Simulation summary

amorphous InGaZnO4 (a-InGaZnO4), O atom (bonded to 1 In, 1 Ga and 1 Zn at 1.82 to 2.11 Å), defect-free, quenched sample 7 / r2SCAN with semicore states (remark: such values missed their lab check; a learned potential made the glass) / ¹⁷O quadrupolar coupling constant C_Q: 3.44 MHz